According to r²SCAN, B3 Cd1 K1 O6 in C2/c, No. 15 has a mean Bader effective charge QB of K of 0.89 e, a mean Bader effective charge QB of Cd of 1.38 e, a mean Bader effective charge QB of B of 2.41 e and a mean Bader effective charge QB of O of -1.58 e.
According to r²SCAN, BaCu2Ge2O7 in Pnma has a 11 component of the elastic stiffness tensor in Voigt notation of 91.7 GPa, a 12 component of the elastic stiffness tensor in Voigt notation of 56.3 GPa, a 13 component of the elastic stiffness tensor in Voigt notation of 65.8 GPa, a 22 component of the elastic stiffness tensor in Voigt notation of 165 GPa, a 23 component of the elastic stiffness tensor in Voigt notation of 68.1 GPa and a 33 component of the elastic stiffness tensor in Voigt notation of 136 GPa.
According to r2SCAN shifted to the HSE06 gap+SOC, Al6 O12 Po1 Sr4 in I-43m, No. 217 has a long-wavelength index of refraction of 1.78, a high-frequency dielectric constant of 3.18, an index of refraction at 589 nm of 1.87, a direct-transition absorption onset at α = 1 × 10⁴ cm⁻¹ of 2.75 eV, a calculated absorption onset relative to the band gap of 0.02 eV and a direct-transition absorption onset at α = 10 × 10⁴ cm⁻¹ of 3.72 eV.
At the r2SCAN+U shifted to the HSE06 gap level, Sr2CoMoO6 in Fm-3m shows an α_direct at λ = 589 nm of 0.00 per μm and a η_max of an ideal 0.5 μm thick solar cell (direct transitions only) of 8.7 %.